TaNi (space group P4/nmm, #129), keeping the TaPd lattice by hybrid DFT (HSE06) -> average DOS within approximately ±0.2 eV of the Fermi level 0.445 states/eV per atom, mean Fermi velocity ⟨vF⟩ 4.944 10⁵ m/s
Cd2Zn3Al (space group R-3m), on the lattice of Mg2Zn3Al by hybrid DFT (HSE06) -> average DOS within approximately ±0.2 eV of the Fermi level 0.304 states/eV per atom